Computed values

When Tl₅Cl₃Br₂ (C2/m, No. 12) is calculated with r²SCAN, the cell parameter a is 16.52 angstrom, the b-axis lattice constant is 4.473 angstrom, the cell length c is 11.71 angstrom and the lattice angle β of the conventional cell is 126.5 deg.
We ran HSE06 on a neutral H interstitial defect in MnRh₅Se₈ (I-4m2, No. 119) (28 atoms per supercell) (remark: doubtful) and found that its total magnetization of the cell is 5 Bohr magnetons and its highest spin magnetic moment among all atomic sites is 4.188 Bohr magnetons.
When In3GaAs4 (P-4m2) is calculated with r²SCAN, the cell parameter a is 4.237 angstrom and the cell length c is 24.05 angstrom.
When a neutral N interstitial defect in Zr₃Co₂Zn (P4/mmm, No. 123) (24-atom supercell, elemental reference states) is calculated with AM05 (remark: doubtful: it includes the strain energy of another functional's geometry), the formation energy is -3.3 eV.
When the (100) surface of B₅P₂AsSb₂ (C2, No. 5) (15.3 Å thin film) is calculated with r²SCAN, the avg. NN distance r_NN is 2.040 angstrom, the film thickness (nucleus to nucleus) is 15.09 angstrom and the min. internuclear distance is 1.864 angstrom.
When the (11-20) surface of RuRhCoAl3 (P3m1) (6.2 Å film) is calculated with r²SCAN+rVV10 (remark: doubtful: it includes the strain energy of another functional's geometry), the surface energy per unit area is 2.7 J m-2.
We ran r²SCAN+D3(BJ)-ATM on a neutral Zn monovacancy (site 3 of 3) in CdZn₃S₃Se (Pmm2, No. 25) (32 atoms per supercell) (remark: doubtful: the moment doesn't fit the electron count, so bands are partly filled on this k-mesh) and found that its total magnetization of the cell is 1.715 Bohr magnetons and its highest spin magnetic moment among all atomic sites is 0.207 Bohr magnetons.
When KCa2O6I (R3) is calculated with HSE06, the calculated widest DOS gap near the Fermi level E_F is 4.625 eV and the calculated E_LUMO − E_HOMO is 4.625 eV.
When a sheet of Hf3TiS8 (R-3m) (1 layer) is calculated with PET-OMat-S+D3(BJ) (machine-learned potential), the formation energy is -1.5 eV per atom.
When the (110) surface of RbNa₂Bi (Fm-3m, No. 225) (16.9 Å thin film) is calculated with PET-MAD-S 1.6 (machine-learned potential), the surface energy per unit area is 0.3 J m-2.
When MgYCu (P-62m, No. 189) is calculated with WC, the density of electronic states g(E) within roughly 0.4 eV on either side of the Fermi level is 0.857 states/eV per atom.
We ran r²SCAN+SOC on a Ta dopant on a Sc site in LaSc₂Ga₂ (I4/mmm, No. 139) (1-in-10 replacement) and found that its density of electronic states g(E) within roughly 0.4 eV on either side of the Fermi level is 0.886 states/eV per atom.
We ran r²SCAN on a S dopant on an O site (site 2 of 3) in Pd₄AgO₈ (C2/m, No. 12) (1-in-16 replacement) and found that its substitution energy is 0.3 eV.
We ran HSE06 on neutral antisite Cr on the Mn sublattice (site 1 of 2) in Mn₂CrGeS₆ (R3, No. 146) (30-atom supercell, elemental reference states) (remark: doubtful: it includes the strain energy of another functional's geometry) and found that its formation energy is 0.0 eV.
When the (10-10) surface of LiZrSe₂ (P-3m1, No. 164) (9.6 Å thin film) is calculated with HSE06 (remark: doubtful: it includes the strain energy of another functional's geometry), the surface energy per unit area is 0.5 J m-2.
We ran SevenNet-0 (machine-learned potential) on MgMnZn4Se6 (P-6) and found that its highest Γ-point phonon frequency of the simulation cell is 266.8 cm-1.